Calculated properties

[r2SCAN+SOC] Hf5ZrC3N3 in P3m1, neutral Hf vacancy (site 5 of 5), 36-atom cell: DOS near EF (about ±0.4 eV) = 0.154 states/eV per atom
[GGA-PBEsol] Ba2LiAg3InGe3 in No. 115: V/N = 23.0 Å^3/atom
[rev-vdW-DF2+SOC] NpAl3 in No. 221, La replacing Np (La_Np), on 1 of 8 sublattice sites (remark: doubtful: the moment doesn't fit the electron count, so bands are partly filled on this k-mesh): calculated energy gap between occupied and unoccupied states = 0.000 eV
[r²SCAN] La3Fe2Sn7 in No. 10, Y replacing La (Y_La) (next to 4 Fe and 10 Sn), on 1 of 6 sublattice sites: DOS near EF (about ±0.4 eV) = 0.570 states/eV per atom, spin polarization near EF = -37.77 %
[HSE12s] CsKNaP in P-3m1, (10-10) surface, 9.0 Å film: valence band maximum below the vacuum level = 1.93 eV
[rVV10] TaOI2 in No. 12, nanosheet, number of layers: 1: cleavage energy Ecl = 0.33 J m-2
[EV93] SnGe6 in No. 166, neutral antisite Ge on the Sn sublattice (Ge_Sn), 42-atom simulation cell: DOS near EF (about ±0.4 eV) = 0.034 states/eV per atom
[HSE06+D3] VOF2 in No. 44, nanosheet, number of layers: 1: calculated band gap = 3.73 eV
[EAM (force field)] Co3PdNi6 in No. 11: V/N = 11.4 Å^3/atom
[vdW-DF-C09] AgCu2Al in Pmmn, (001) surface, 14.0 Å film: vacuum work function = 4.29 eV
[GGA-PBEsol] LiLaC2O6 in C2/c, neutral Li-on-La antisite, 40-atom cell: calculated width of the largest electronic gap close to EF = 4.254 eV, calculated energy gap between occupied and unoccupied states = 0.000 eV
[r2SCAN+D3(BJ)-ATM] Sc2Se3 in P21/m, (010) surface, 7.6 Å film: CBM depth below vacuum = 4.31 eV
[GGA-PBEsol] (100)-oriented SrAuGa2Sn surface in No. 44, 6.5 Å slab: vacuum work function = 3.92 eV
[GGA-PBEsol] delta-WN, Ru replacing W (Ru_W), on 1 of 18 sublattice sites: DOS near EF (about ±0.4 eV) = 0.445 states/eV per atom
[r2SCAN+rVV10] Cs2PbCl2At2 in I4/mmm, neutral Cs vacancy, 35-atom cell (remark: doubtful): total magnetization of the cell = 0.500 μ_B, largest single-site spin moment (m_max) = 0.084 μ_B
[GGA-PBEsol] BaSrPBr in R3m: conduction-band effective mass = 0.46 mₑ